Task: estimate the r²SCAN result for Y2IrSi (Amm2, #38).
Answer: DOS within ~0.2 eV of EF 0.629 states/eV per atom, Fermi velocity averaged over the Fermi surface 3.337 10⁵ m/s, direction-averaged Drude plasma frequency 3.099 eV and directionally averaged resistivity–mean free path product 21.18 10⁻¹⁶ Ω m²

Task: estimate the PBEsol+SOC result for LaCoNiAs2 (I-4m2, #119) (-3% [001] uniaxial strain).
Answer: DOS within ~0.2 eV of EF 0.842 states/eV per atom, max. atomic spin moment ms 0.375 μ_B and largest magnitude of the atomic orbital moment μL 0.052 μ_B

Task: estimate the LDA result for γ-MoC (P-6m2) (+1% biaxial strain in the (0001) plane).
Answer: DOS within ~0.2 eV of EF 0.210 states/eV per atom, Fermi velocity averaged over the Fermi surface 5.809 10⁵ m/s, strain-induced change in total energy 5.151 meV per atom and ⟨σ∥⟩ (tension positive) 8.050 GPa

Task: estimate the PBEsol result for ZrAu2Zn (P4/mmm, #123).
Answer: DOS within ~0.2 eV of EF 0.585 states/eV per atom, Fermi velocity averaged over the Fermi surface 6.329 10⁵ m/s, GH 38.55 GPa, Young's modulus (Voigt–Reuss–Hill average) 106.2 GPa, second-order elastic constant C11 156.4 GPa and second-order elastic constant C12 137.3 GPa